DFT results

| crystal | space group | functional | result | lab value |
|---|---|---|---|---|
| Sc₂Ca₅O₈ | C2/m, #12 | r²SCAN | ρ_calc 3.38 g/cm^3; energy relative to competing phases 39 meV atom⁻¹; E_coh 6.15 eV atom⁻¹ | - |
| Sc₂Te₃ | P6₃/mcm, #193 | r²SCAN+rVV10 | ρ_calc 5.27 g/cm^3; E_coh 4.59 eV atom⁻¹; density of states at the Fermi level 0.027 per eV per atom | Sc2Te3 (phase not stated): density = 5.29 g/cm³, cohesive energy = 4.38 eV per atom (heats of formation) |
| FeMnNb₂Si₂ | P2₁/m, #11 | r²SCAN | ρ_calc 6.96 g/cm^3; energy relative to competing phases 2 meV atom⁻¹; E_coh 5.60 eV atom⁻¹; density of states at the Fermi level 0.43 per eV per atom | - |
| SnNiF₈ | P1̄, #2 | r²SCAN+rVV10 | ρ_calc 4.53 g/cm^3; energy relative to competing phases 30 meV atom⁻¹; E_coh 3.66 eV atom⁻¹ | - |
| BiAl₄Sb₃ | I4̄2m, #121 | r²SCAN | ρ_calc 4.70 g/cm^3; energy relative to competing phases 3 meV atom⁻¹; E_coh 3.24 eV atom⁻¹ | - |
| Pb₄GaInCu₂ | Ima2, #46 | r²SCAN | ρ_calc 10.02 g/cm^3; energy relative to competing phases 113 meV atom⁻¹; E_coh 2.98 eV atom⁻¹; density of states at the Fermi level 0.44 per eV per atom | - |
| Sc₂GeSe₄ | Fd3̄m, #227 | r²SCAN+rVV10 | ρ_calc 4.45 g/cm^3; energy relative to competing phases 88 meV atom⁻¹; E_coh 4.71 eV atom⁻¹ | - |
| Fe₁₀Si₃Te₃ | P2₁/m, #11 | r²SCAN | ρ_calc 6.30 g/cm^3; energy relative to competing phases 209 meV atom⁻¹; E_coh 4.20 eV atom⁻¹; density of states at the Fermi level 0.45 per eV per atom | - |
| Ta₅B₂C₄ | Immm, #71 | r²SCAN | ρ_calc 14.09 g/cm^3; energy relative to competing phases 395 meV atom⁻¹; E_coh 7.83 eV atom⁻¹; density of states at the Fermi level 0.27 per eV per atom | - |
| Cr₂Mn₄Sr₃Ba₃O₁₈ | P321, #150 | r²SCAN | ρ_calc 5.41 g/cm^3; energy relative to competing phases 62 meV atom⁻¹; E_coh 5.34 eV atom⁻¹ | - |
| Re₂B₂C | P6₃/mmc, #194 | r²SCAN | ρ_calc 14.34 g/cm^3; E_coh 7.26 eV atom⁻¹; density of states at the Fermi level 0.23 per eV per atom | - |
| BaMg3(PO4)2(SO4) | P-3 | r²SCAN+rVV10 | ρ_calc 3.71 g/cm^3; E_coh 5.44 eV atom⁻¹ | - |
| Ca₁₁Tl₂Ge₁₇O₄₈ | P1, #1 | HSE06 | ρ_calc 5.14 g/cm^3 | - |
| Bi₂Se₂S | R3̄m, #166 | r²SCAN+rVV10 | ρ_calc 7.20 g/cm^3; energy relative to competing phases -1 meV atom⁻¹; E_coh 3.16 eV atom⁻¹ | - |
| In₃Hf₂Sc₇Sr₂C₃O₂ | P4mm, #99 | PBEsol | ρ_calc 5.84 g/cm^3; energy relative to competing phases 86 meV atom⁻¹; density of states at the Fermi level 0.36 per eV per atom | - |
| Ga12BiAs11 | P3m1 | r²SCAN | ρ_calc 5.52 g/cm^3; energy relative to competing phases 20 meV atom⁻¹; E_coh 3.23 eV atom⁻¹ | - |
| GaVTiC | Pnma, #62 | r²SCAN | ρ_calc 5.95 g/cm^3; energy relative to competing phases -8 meV atom⁻¹; E_coh 5.68 eV atom⁻¹; density of states at the Fermi level 0.35 per eV per atom | - |
| Co₉Y₂Si | Immm, #71 | r²SCAN | ρ_calc 7.38 g/cm^3; energy relative to competing phases 49 meV atom⁻¹; E_coh 4.80 eV atom⁻¹; density of states at the Fermi level 0.97 per eV per atom | - |
| KLaTh2Te4 | R-3m | r²SCAN | ρ_calc 6.88 g/cm^3; E_coh 4.68 eV atom⁻¹; density of states at the Fermi level 0.565 per eV per atom | - |
| Al₂IrSc | Fm3̄m, #225 | r²SCAN+rVV10 | ρ_calc 7.93 g/cm^3; energy relative to competing phases 202 meV atom⁻¹; E_coh 5.58 eV atom⁻¹; density of states at the Fermi level 0.36 per eV per atom | - |
| La₂N₃H₃ | C2/m, #12 | r²SCAN | ρ_calc 4.60 g/cm^3; energy relative to competing phases -47 meV atom⁻¹; E_coh 4.64 eV atom⁻¹ | - |
| Zr₂HfO₆ | P4₂/nmc, #137 | r²SCAN | ρ_calc 7.51 g/cm^3; energy relative to competing phases 34 meV atom⁻¹; E_coh 7.59 eV atom⁻¹ | - |
| RhAgS₂ | R3̄m, #166 | r²SCAN+rVV10 | ρ_calc 5.99 g/cm^3; energy relative to competing phases -5 meV atom⁻¹; E_coh 4.24 eV atom⁻¹ | - |
| Sr₃GeSi₂O₉ | C2/c, #15 | r²SCAN+rVV10 | ρ_calc 3.94 g/cm^3; energy relative to competing phases 9 meV atom⁻¹; E_coh 6.07 eV atom⁻¹ | - |
| Ga₂BeSi₂O₈ | I4₁/acd, #142 | r²SCAN | ρ_calc 4.64 g/cm^3; energy relative to competing phases 56 meV atom⁻¹; E_coh 5.80 eV atom⁻¹ | - |
| LiTa6Nb12C15S6 | P-31m | r²SCAN | ρ_calc 8.23 g/cm^3; energy relative to competing phases 26 meV atom⁻¹; E_coh 7.30 eV atom⁻¹; density of states at the Fermi level 0.24 per eV per atom | - |
| InGaS2 | C2/c | r²SCAN | ρ_calc 4.03 g/cm^3; energy relative to competing phases 77 meV atom⁻¹; E_coh 3.44 eV atom⁻¹ | - |
| CuPd₁₀Sc₁₂Ba₂Sb₁₂S₂ | Pmm2, #25 | r²SCAN | ρ_calc 6.54 g/cm^3; energy relative to competing phases 32 meV atom⁻¹; E_coh 4.64 eV atom⁻¹; density of states at the Fermi level 0.11 per eV per atom | - |
| Ba2TaMoO6 | Fm-3m | r²SCAN+U | ρ_calc 7.71 g/cm^3; energy relative to competing phases -72 meV atom⁻¹ | - |
| FePSe | P21/c | r²SCAN | ρ_calc 6.36 g/cm^3; energy relative to competing phases 126 meV atom⁻¹; E_coh 3.79 eV atom⁻¹ | density = 6.2 g/cm³ (arsenopyrite type, 298 K, X-ray density) |
| Ni₂KSi₂F | I4/mmm, #139 | r²SCAN | ρ_calc 3.93 g/cm^3; energy relative to competing phases 480 meV atom⁻¹; E_coh 4.21 eV atom⁻¹; density of states at the Fermi level 0.37 per eV per atom | - |
| UTl₄O₅ | I4/m, #87 | r²SCAN | ρ_calc 9.59 g/cm^3; E_coh 4.62 eV atom⁻¹ | - |